{"compound": "Co₃As", "space_group": "Pm-3n", "method": "HISS", "calculated energy band gap [eV]": 0.00}